Simulation summary

PET-MAD-S 1.6+D3(BJ) (machine-learned potential) run on Bi2PoSe2 (R3m) finished: average volume per atom = 30.9 Å³ per atom
r²SCAN run on Co6LiZnGa4 (I4/mmm) finished: volumetric mass density = 8.616 g/cm³, average nearest-neighbor distance ⟨dNN⟩ = 2.426 Å, length of lattice vector a = 4.015 Å, c lattice constant = 16.86 Å, average bond length from Zn to its 8 closest atoms = 2.460 Å, average bond length from Li to its 8 closest atoms = 2.460 Å
HISS run on Pd4Au3 (010) surface (Immm), 9.9 Å film finished: D(E) averaged from about 0.2 eV below to about 0.2 eV above EF = 0.402 states/eV per atom
GGA-PBEsol run on CoPtCuAl5 (P4mm) finished: C13 = 115.9 GPa, C33 = 164.4 GPa, C44 = 54.31 GPa, max. atomic spin moment ms = 0.183 Bohr magnetons, polycrystalline Poisson's ratio ν (Hill average) = 0.336, aggregate compressional wave velocity VP = 5.275 km s⁻¹
HISS run on Y4SnN2S (P-6m2), Te substituting for S, 1 in 4 finished: D(E) averaged from about 0.4 eV below to about 0.4 eV above EF = 0.283 states/eV per atom
PET-OMat-S (machine-learned potential) run on Cs3Bi2Br9 (P-3m1), Cl replacing Br (next to 1 Bi), 1 in 18 finished: energy of substitution = -0.51 eV
GGA-PBEsol run on V4W5 (001) surface (C2/m), 6.5 Å film finished: work function Φ = 3.68 eV
r²SCAN-L run on Ru3IrNiAl5 (P4mm), Pt replacing Ni, 1 in 4 finished: D(E) averaged from about 0.4 eV below to about 0.4 eV above EF = 0.484 states/eV per atom
HISS run on BaAu3In3 (Pmmn) finished: D(E) averaged from about 0.4 eV below to about 0.4 eV above EF = 0.320 states/eV per atom
GGA-PBEsol run on Zr3Ti3GaBi2 (P-62m) finished: reflectivity at 589 nm = 44.35 %, index of refraction at 589 nm = 3.063, imaginary refractive index (589 nm) = 2.347, index of refraction at 193 nm = 1.709, imaginary refractive index (193 nm) = 2.967
GGA-PBEsol run on Ba2SrAu6 (10-10) surface (P6/mmm), 21.4 Å film finished: D(E) averaged from about 0.2 eV below to about 0.2 eV above EF = 0.311 states/eV per atom
GGA-PBEsol run on Pd2CuIn (100) surface (I4/mmm), 8.1 Å film finished: work function Φ = 4.55 eV
r²SCAN run on HfTa3Nb2N6 (P3m1), neutral Hf vacancy, 48-atom cell finished: average outward relaxation of the first-neighbor shell around the defect = 0.024 Å, greatest distance moved by any host atom = 0.074 Å
GGA-PBEsol run on YZrSb (I4/mmm) finished: D(E) averaged from about 0.4 eV below to about 0.4 eV above EF = 0.902 states/eV per atom
r²SCAN run on LaV2Si2C (P4/mmm), neutral vanadium vacancy, 24-atom cell finished: spin polarisation near the Fermi level = 13.33 %, net magnetic moment of the simulation cell (spin only) = 5.725 Bohr magnetons, max. atomic spin moment ms = 0.792 Bohr magnetons
SevenNet-0 (machine-learned potential) run on Cs2Sr2AsBi (P4mm), neutral As vacancy, 24-atom cell, from the pure elements (remark: doubtful: it relaxed to a cell whose proportions differ from the given one's by over 8%) finished: defect formation enthalpy ΔHf = 1.91 eV